DFT results

formula  symmetry  system  functional  Br–neighbour distance averaged over the 12 closest atoms [Å]
orthorhombic La2Te2BrCl  Pmc21, No. 26  m/n superlattice, m = 1, n = 1  PBE  3.494